DFT results

Sc6MgRh5 (No. 71) | r²SCAN | absorption of a small sphere in water (400 to 700 nm): 21 μm²/μm³ | absorption of a small sphere in water (700 to 1350 nm): 6.2 μm²/μm³
VRuB (No. 189) | r²SCAN | absorption of a small sphere in water (400 to 700 nm): 6.5 μm²/μm³ | absorption of a small sphere in water (700 to 1350 nm): 3.1 μm²/μm³
ZrAgAu2 (No. 59) | r²SCAN | absorption of a small sphere in water (400 to 700 nm): 21 μm²/μm³ | absorption of a small sphere in water (700 to 1350 nm): 5.7 μm²/μm³
In3Sb (No. 47) | r²SCAN+rVV10 | absorption of a small sphere in water (400 to 700 nm): 5.4 μm²/μm³ | absorption of a small sphere in water (700 to 1350 nm): 1.4 μm²/μm³
YAuSi (No. 187) | r²SCAN | absorption of a small sphere in water (400 to 700 nm): 23 μm²/μm³ | absorption of a small sphere in water (700 to 1350 nm): 7.1 μm²/μm³
NiS (P63/m) | r²SCAN | absorption of a small sphere in water (400 to 700 nm): 37 μm²/μm³ | absorption of a small sphere in water (700 to 1350 nm): 6.4 μm²/μm³
Sc6Ru5Ir (Immm) | r²SCAN | absorption of a small sphere in water (400 to 700 nm): 14 μm²/μm³ | absorption of a small sphere in water (700 to 1350 nm): 11 μm²/μm³
ScZr3Pt2 (No. 26) | r²SCAN | absorption of a small sphere in water (400 to 700 nm): 14 μm²/μm³ | absorption of a small sphere in water (700 to 1350 nm): 4.8 μm²/μm³
HfCoGa5 (No. 123) | r²SCAN | absorption of a small sphere in water (400 to 700 nm): 11 μm²/μm³ | absorption of a small sphere in water (700 to 1350 nm): 5.6 μm²/μm³
PrNi2B2C (No. 139) | r²SCAN | absorption of a small sphere in water (400 to 700 nm): 16 μm²/μm³ | absorption of a small sphere in water (700 to 1350 nm): 8.3 μm²/μm³
Ca2ZrRh4As3 (P-4m2) | r²SCAN | absorption of a small sphere in water (400 to 700 nm): 14 μm²/μm³ | absorption of a small sphere in water (700 to 1350 nm): 6.7 μm²/μm³
Mg3RhPd2In3 (No. 189) | r²SCAN | absorption of a small sphere in water (400 to 700 nm): 22 μm²/μm³ | absorption of a small sphere in water (700 to 1350 nm): 4.2 μm²/μm³
RhIr2Pt2 (No. 12) | r²SCAN | absorption of a small sphere in water (400 to 700 nm): 7.4 μm²/μm³ | absorption of a small sphere in water (700 to 1350 nm): 1.6 μm²/μm³
V6RhGe (No. 200) | r²SCAN | absorption of a small sphere in water (400 to 700 nm): 11 μm²/μm³ | absorption of a small sphere in water (700 to 1350 nm): 2.5 μm²/μm³
NbRuPd2 (No. 51) | r²SCAN | absorption of a small sphere in water (400 to 700 nm): 8.0 μm²/μm³ | absorption of a small sphere in water (700 to 1350 nm): 3.1 μm²/μm³
ordered Hf0.5Ti0.5Ir3 (No. 123) | r²SCAN | absorption of a small sphere in water (400 to 700 nm): 7.6 μm²/μm³ | absorption of a small sphere in water (700 to 1350 nm): 5.1 μm²/μm³
HfPd6Au2 (No. 12) | r²SCAN | absorption of a small sphere in water (400 to 700 nm): 16 μm²/μm³ | absorption of a small sphere in water (700 to 1350 nm): 4.3 μm²/μm³
Y2Pt4AuGe3 (No. 115) | r²SCAN | absorption of a small sphere in water (400 to 700 nm): 19 μm²/μm³ | absorption of a small sphere in water (700 to 1350 nm): 6.5 μm²/μm³
MgCu5Ge2 (No. 123) | r²SCAN | absorption of a small sphere in water (400 to 700 nm): 12 μm²/μm³ | absorption of a small sphere in water (700 to 1350 nm): 5.8 μm²/μm³
ZrCo4Pt (No. 216) | r²SCAN | absorption of a small sphere in water (400 to 700 nm): 13 μm²/μm³ | absorption of a small sphere in water (700 to 1350 nm): 3.7 μm²/μm³
Pt2CuGe (No. 123) | r²SCAN | absorption of a small sphere in water (400 to 700 nm): 12 μm²/μm³ | absorption of a small sphere in water (700 to 1350 nm): 6.3 μm²/μm³
Ba3Sc2O7 (No. 139) | r²SCAN | absorption of a small sphere in water (400 to 700 nm): 4.0 μm²/μm³ | absorption of a small sphere in water (700 to 1350 nm): 24 μm²/μm³
Nb2VFe3 (No. 194) | r²SCAN | absorption of a small sphere in water (400 to 700 nm): 11 μm²/μm³ | absorption of a small sphere in water (700 to 1350 nm): 3.1 μm²/μm³
La2Te (No. 63) | r²SCAN+rVV10 | absorption of a small sphere in water (400 to 700 nm): 29 μm²/μm³ | absorption of a small sphere in water (700 to 1350 nm): 6.5 μm²/μm³
NdRu2Si2 (No. 139) | r²SCAN | absorption of a small sphere in water (400 to 700 nm): 18 μm²/μm³ | absorption of a small sphere in water (700 to 1350 nm): 8.3 μm²/μm³
MgCuSn (No. 186) | r²SCAN | absorption of a small sphere in water (400 to 700 nm): 14 μm²/μm³ | absorption of a small sphere in water (700 to 1350 nm): 7.8 μm²/μm³
NbS2 (R-3m) | r²SCAN+rVV10 | absorption of a small sphere in water (400 to 700 nm): 23 μm²/μm³ | absorption of a small sphere in water (700 to 1350 nm): 7.2 μm²/μm³
Ag2Zn5Ga (No. 107) | r²SCAN | absorption of a small sphere in water (400 to 700 nm): 7.2 μm²/μm³ | absorption of a small sphere in water (700 to 1350 nm): 1.7 μm²/μm³
NiPd2Sb2 (No. 72) | r²SCAN | absorption of a small sphere in water (400 to 700 nm): 15 μm²/μm³ | absorption of a small sphere in water (700 to 1350 nm): 4.2 μm²/μm³
VMoRuPt (No. 47) | r²SCAN | absorption of a small sphere in water (400 to 700 nm): 8.1 μm²/μm³ | absorption of a small sphere in water (700 to 1350 nm): 3.5 μm²/μm³
Ba21Al40 (P31m) | r²SCAN | absorption of a small sphere in water (400 to 700 nm): 14 μm²/μm³ | absorption of a small sphere in water (700 to 1350 nm): 5.0 μm²/μm³
Ca3Pt8Ag (R3m) | r²SCAN | absorption of a small sphere in water (400 to 700 nm): 19 μm²/μm³ | absorption of a small sphere in water (700 to 1350 nm): 4.6 μm²/μm³